First-principles data

With phonons alone in r²SCAN, at 300 K, we obtain for hexagonal ZrNb2AlC2 [P63/mmc] a mean free path of conduction electrons at room temperature with the r2SCAN meta-GGA of 10.8 nm.
With phonons alone in r²SCAN, at 300 K, we obtain for Sc3ZnGa3 [Cmcm] a mean free path of conduction electrons at room temperature with the r2SCAN meta-GGA of 2.7 nm.
With phonons alone in r²SCAN, at 300 K, we obtain for hexagonal LaY3Se4 [P63/mmc] a mean free path of conduction electrons at room temperature with the r2SCAN meta-GGA of 3.5 nm.
Calculations on tetragonal LaSnO [P4/nmm] with phonons alone in r²SCAN, at 300 K yield a mean free path of conduction electrons at room temperature with the r2SCAN meta-GGA of 5.8 nm.
Calculations on orthorhombic Hf4CuSi3 [Pmm2] with phonons alone in r²SCAN, at 300 K yield a mean free path of conduction electrons at room temperature with the r2SCAN meta-GGA of 5.8 nm.
Calculations on orthorhombic Ti3GaN [Cmcm] with phonons alone in r²SCAN, at 300 K yield a mean free path of conduction electrons at room temperature with the r2SCAN meta-GGA of 4.6 nm.
Calculations on hexagonal Hf4AlC3 [P63/mmc] with phonons alone in r²SCAN, at 300 K yield a mean free path of conduction electrons at room temperature with the r2SCAN meta-GGA of 15.2 nm.
With phonons alone in r²SCAN, at 300 K, we obtain for WMo [Cmmm] a mean free path of conduction electrons at room temperature with the r2SCAN meta-GGA of 15.7 nm.
With phonons alone in r²SCAN, at 300 K, we obtain for monoclinic V5C2 [C2/c] a mean free path of conduction electrons at room temperature with the r2SCAN meta-GGA of 3.7 nm.
Calculations on rhombohedral Tl6IO12 [R-3] with phonons alone in r²SCAN, at 300 K yield a mean free path of conduction electrons at room temperature with the r2SCAN meta-GGA of 27.0 nm.
Calculations on Zr2Ta2C3 [R-3m] with phonons alone in r²SCAN, at 300 K yield a mean free path of conduction electrons at room temperature with the r2SCAN meta-GGA of 11.2 nm.
With phonons alone in r²SCAN, at 300 K, we obtain for monoclinic Zr8C4O3 [C2/m] a mean free path of conduction electrons at room temperature with the r2SCAN meta-GGA of 4.5 nm.